DFT results

Within DFT (r2SCAN), GaTi$_{4}$AsN$_{2}$ (No. 187) is found to have a mean interband ε2 from 800 to 2500 nm of 40.
Al$_{3}$MnLa (No. 221) was studied in DFT (r2SCAN), where its net magnetic moment equals 0.00 μB/atom.
Within r2SCAN with spin–orbit coupling, Nb3PoBr7 (P3m1) is found to have a r2SCAN gap with the coupling of 0.75 eV.
Al$_{4}$RhSc$_{5}$ (No. 123) was studied in DFT (r2SCAN), where its reflectance (450 nm) equals 51 %, its reflectance (550 nm) equals 59 %, its reflectance (633 nm) equals 60 % and its reflectance (650 nm) equals 60 %.
Within DFT (r2SCAN), Zn$_{3}$Rb$_{2}$F$_{8}$ (No. 12) is found to have an energy above hull of 49 meV/atom, a cohesive energy of 3.71 eV/atom and a density of 4.08 g/cm³.
KSb(SO4)2 (P21/c) was studied in r2SCAN shifted to the HSE06 gap, where its onset of direct absorption at 1 per μm equals 6.10 eV, its calculated onset above band gap equals 0.10 eV, its onset of direct absorption at 10 per μm equals 6.23 eV, its direct absorption at 589 nm equals 0.00 per μm and its efficiency of an ideal solar cell 0.5 μm thick by direct absorption equals 0.0 %.
CdPd$_{3}$H (No. 221) was studied in DFT (r2SCAN), where its states at the Fermi level per eV per atom of its element (Pd 4d) equals 0.60, its states at the Fermi level per eV per atom of its element (Cd 4d) equals 0.019 and its states at the Fermi level per eV per atom of its element (H 1s) equals 0.093.
Within DFT (r2SCAN), Zn$_{4}$CuZr$_{5}$ (No. 123) is found to have an electrons per atom (filled shells, Zr 4d) of 3.5, a band centre from the Fermi level (filled shells, Zr 4d) of -1.69 eV, an electrons per atom (filled shells, Cu 3d) of 9.6, a band centre from the Fermi level (filled shells, Cu 3d) of -3.16 eV, an electrons per atom (filled shells, Zn 3d) of 9.9 and a band centre from the Fermi level (filled shells, Zn 3d) of -7.25 eV.
Y2ScAu6 (C2/m) was studied in DFT (r2SCAN), where its colour CIELAB (L*) equals 75, its colour CIELAB (a*) equals 1, its colour CIELAB (b*) equals 7 and its colour CIELAB (C*) equals 7.
antiperovskite InTi$_{3}$N was studied in DFT (r2SCAN), where its shear modulus equals 68.6 GPa, its Young's modulus equals 179 GPa, its Poisson ratio equals 0.31, its density equals 6.13 g/cm³, its hydrostatic bulk modulus equals 154 GPa and its universal anisotropy index equals 0.02. Measurements on InTi3N (Pm-3m) find a density of 6.15 g/cm³ (cubic, X-ray density).
Within DFT (r2SCAN), HfZr2Pd4As4 (Pm) is found to have a mean Bader basin volume (Hf) of 13.8 Å³, a mean Bader basin volume (Zr) of 14.0 Å³, a mean Bader basin volume (Pd) of 18.3 Å³ and a mean Bader basin volume (As) of 21.1 Å³.
Within DFT (r2SCAN), Hf$_{4}$GePN$_{2}$ (No. 187) is found to have a formation energy of -1.37 eV/atom.
Within hybrid DFT (HSE06), Sc$_{6}$As$_{2}$Te$_{3}$Se (No. 12) is found to have a calculated band gap with spin-orbit coupling of 0.00 eV.
Within hybrid DFT (HSE06), Ti4NbTe8 (C2/m) is found to have a calculated band gap of 0.00 eV.
CrTiSi$_{4}$ (No. 3) was studied in DFT (r2SCAN), where its bulk modulus equals 160 GPa.
NiP$_{2}$O$_{6}$ (No. 15) was studied in r2SCAN+U, where its mean Bader charge (Ni) equals 1.47 e, its mean Bader charge (P) equals 3.89 e and its mean Bader charge (O) equals -1.54 e.
The Mössbauer signal from 121Sb nuclei in AlSb$_{2}$Se$_{2}$Cl$_{4}$ (No. 2) was studied in r2SCAN+rVV10, where its mean isomer shift against InSb equals -5.60 mm/s.
PdTiGe (No. 186) was studied in hybrid DFT (HSE06), where its sizes of the largest moments within atomic spheres (Ti) equals 0.49 μB.
Ag$_{5}$IrY$_{6}$ (No. 65) was studied in DFT (r2SCAN), where its nearest neighbours (Y–Ir) equals 2.99 Å and its nearest neighbours (Y–Ag) equals 3.04 Å.
Within DFT (r2SCAN), Cu$_{4}$Y$_{8}$SrBa$_{3}$O$_{20}$ (No. 6) is found to have a net magnetic moment of 0.00 μB/atom.
Within DFT (r2SCAN), Ga$_{4}$Ru$_{5}$Zr (No. 123) is found to have a unscreened plasma energy of free electrons of 5.49 eV, a least unscreened plasma energy over polarisations of 4.06 eV, a lowest plasmon of 20.30 eV, a sunlight absorbed by an opaque piece of 44 %, a daylight through a 10 nm film of 29 % and a width of hyperbolic range of 0.00 eV.
Within r2SCAN+rVV10, Y$_{4}$SbTe$_{7}$ (No. 115) is found to have a wavelength (dip in reflectance) of 600 nm and a reflectance (dip in reflectance) of 27 %.
Within DFT (r2SCAN), Au$_{2}$PtPd$_{2}$ (No. 12) is found to have a sizes of spin moments (with spin-orbit coupling, Pt) of 0.00 μB and a net spin moment (with spin-orbit coupling) of 0.00 μB per formula unit.
Zn$_{4}$HfBa (No. 191) was studied in DFT (r2SCAN), where its volume equals 21.9 Å³/atom.